First-principles data

* GaTaO₄ (space group Cmmm): r²SCAN (remark: without LO-TO splitting) highest zone-center phonon 838 cm-1